gas-phase reaction Ti(SiH3)4 → Ti(SiH3)3 + SiH3 by PBE0-D3(BJ) (remark: a species has a lower, rearranged form) -> Ti-Si distance to the leaving ligand in the reactant 2.600 Å, total Wiberg-Mayer bond order to the leaving ligand 0.93, relaxed force constant of the bond that breaks 105 N/m, Bader charge on the leaving ligand in the reactant -0.34 e, electronic dissociation energy to unrelaxed fragments 170 kJ/mol
gas-phase reaction Ti(SiMe3)Cl3 → TiCl3 + SiMe3 by PBE0-D3(BJ) -> Ti-Si distance to the leaving ligand in the reactant 2.562 Å, total Wiberg-Mayer bond order to the leaving ligand 0.83, relaxed force constant of the bond that breaks 115 N/m, Bader charge on the leaving ligand in the reactant 0.09 e, electronic dissociation energy to unrelaxed fragments 186 kJ/mol